When trigonal ZnSnN<sub>2</sub> (space group No. 156) is calculated with PET-OMat-S (machine-learned potential), the shear modulus (Hill average) is 62.64 GPa, the Young's modulus (Hill average) is 160.8 GPa, the elastic constant C11 is 228.2 GPa, the elastic constant C12 is 92.99 GPa, the elastic constant C13 is 64.98 GPa and the elastic constant C33 is 216.2 GPa.
When YBaCuFeO5 (space group P4mm) is calculated with DFT-PBEsol, the net magnetic moment is 0.49 μB/atom.
When hexagonal ordered MoS<sub>1.5</sub>Se<sub>0.5</sub> (space group No. 187) is calculated with HSE06@PBE, the calculated smallest direct gap is 1.530 eV.
We ran DFT-PBE on cubic Sc<sub>3</sub>AlGe (space group No. 221) and found that its longitudinal speed of sound in a polycrystal is 6.013 km/s, its transverse speed of sound in a polycrystal is 3.515 km/s and its elastic Debye temperature is 395.6 K.
We ran DFT-PBE on tetragonal GeSb<sub>2</sub>Se<sub>4</sub> (space group No. 119) (remark: doubtful: it includes the strain energy of another functional's geometry) and found that its formation energy is -0.15 eV/atom.
We ran DFT-PBEsol on tetragonal NbRu (space group No. 123) and found that its elastic constant C13 is 211.4 GPa, its elastic constant C33 is 341.4 GPa, its elastic constant C44 is 54.50 GPa, its Poisson's ratio (Hill average) is 0.395, its longitudinal speed of sound in a polycrystal is 5.650 km/s and its transverse speed of sound in a polycrystal is 2.357 km/s.
We ran SevenNet-0 (machine-learned potential) on La2TiScO6 (space group P4/mmm) and found that its formation energy is -3.30 eV/atom.
We ran DFT-PBEsol on CdCu3S4 (space group Amm2) and found that its formation energy is -0.21 eV/atom.